Computed values

compound, case, theory, remark, ⁶⁷Zn quadrupolar coupling constant C_Q [MHz]
a-InGaZnO4 obtained at a quenching rate of 3 K ps⁻¹, "Zn atom (bonded to 4 O at 1.96 to 2.01 Å), defect-free, quenched sample 7", HSE06 on r²SCAN geometries, such values missed their lab check; a learned potential made the glass, -18.1